Simulation summary

r2SCAN+U run on NiCdK2F6 [No. 225] finished: conduction-band density-of-states effective mass = 0.51 m0, NC (300 K) = 9.2e+18 cm⁻³, energy difference from the first conduction band to the next with the same spin = 0.56 eV, mh* = 1.2 m0, density of states effective mass of holes = 2.5 m0, hole effective density of states (Nv) at 300 K = 9.7e+19 cm⁻³
r2SCAN+rVV10 run on TiLi3NaSe4 [No. 215] finished: conduction-band density-of-states effective mass = 7.3 m0, NC (300 K) = 4.9e+20 cm⁻³, ΔE to next CB = 0.00 eV, mh* = 1.6 m0, density of states effective mass of holes = 4.1 m0, hole effective density of states (Nv) at 300 K = 2.1e+20 cm⁻³
r2SCAN+rVV10 run on MgSrSbI [No. 166] finished: conduction-band density-of-states effective mass = 1.3 m0, NC (300 K) = 3.7e+19 cm⁻³, ΔE to next CB = 0.42 eV, mh* = 1.0 m0, density of states effective mass of holes = 2.2 m0, hole effective density of states (Nv) at 300 K = 8.4e+19 cm⁻³
r2SCAN+U run on Co2CaO4 [No. 88] finished: conduction-band density-of-states effective mass = 4.6 m0, NC (300 K) = 2.5e+20 cm⁻³, energy difference from the first conduction band to the next with the same spin = 0.24 eV, mh* = 5.4 m0, density of states effective mass of holes = 12 m0, hole effective density of states (Nv) at 300 K = 1e+21 cm⁻³
r2SCAN meta-GGA run on RhInRb2O4 [No. 164] finished: conduction-band density-of-states effective mass = 15 m0, NC (300 K) = 1.5e+21 cm⁻³, ΔE to next CB = 0.72 eV, mh* = 7.3 m0, density of states effective mass of holes = 12 m0, hole effective density of states (Nv) at 300 K = 1.1e+21 cm⁻³
r2SCAN meta-GGA run on strontium orthostannate [No. 55] finished: conduction-band density-of-states effective mass = 0.38 m0, NC (300 K) = 6e+18 cm⁻³, ΔE to next CB = 1.22 eV, mh* = 4.8 m0, density of states effective mass of holes = 6.1 m0, hole effective density of states (Nv) at 300 K = 3.8e+20 cm⁻³
r2SCAN+U run on K3CrP2O8 [No. 12] finished: conduction-band density-of-states effective mass = 20 m0, NC (300 K) = 2.2e+21 cm⁻³, energy difference from the first conduction band to the next with the same spin = 0.08 eV, mh* = 5.8 m0, density of states effective mass of holes = 8.4 m0, hole effective density of states (Nv) at 300 K = 6.1e+20 cm⁻³
r2SCAN+rVV10 run on PaPbLi2Br8 [No. 2] finished: conduction-band density-of-states effective mass = 10 m0, NC (300 K) = 8e+20 cm⁻³, energy difference from the first conduction band to the next with the same spin = 0.02 eV, energy of the opposite-spin conduction band minimum above the CBM = 0.34 eV, density of states effective mass of holes = 19 m0, hole effective density of states (Nv) at 300 K = 2.1e+21 cm⁻³
r2SCAN+rVV10 run on Ge2Br3Cl [C2/m] finished: conduction-band density-of-states effective mass = 0.58 m0, NC (300 K) = 1.1e+19 cm⁻³, ΔE to next CB = 0.41 eV, mh* = 1.5 m0, density of states effective mass of holes = 2.2 m0, hole effective density of states (Nv) at 300 K = 8e+19 cm⁻³
r2SCAN+U run on V5Tl2O13 [No. 107] finished: conduction-band density-of-states effective mass = 5.8 m0, NC (300 K) = 3.5e+20 cm⁻³, energy difference from the first conduction band to the next with the same spin = 0.12 eV, mh* = 42 m0, density of states effective mass of holes = 14 m0, hole effective density of states (Nv) at 300 K = 1.4e+21 cm⁻³
r2SCAN+rVV10 run on C6H16In2N2Se5 [C2/c] finished: conduction-band density-of-states effective mass = 4.0 m0, NC (300 K) = 2e+20 cm⁻³, ΔE to next CB = 0.66 eV, mh* = 7.2 m0, density of states effective mass of holes = 7.1 m0, hole effective density of states (Nv) at 300 K = 4.8e+20 cm⁻³
r2SCAN meta-GGA run on potassium hydrogen selenite [No. 2] finished: conduction-band density-of-states effective mass = 2.8 m0, NC (300 K) = 1.2e+20 cm⁻³, ΔE to next CB = 0.12 eV, mh* = 4.0 m0, density of states effective mass of holes = 6.9 m0, hole effective density of states (Nv) at 300 K = 4.6e+20 cm⁻³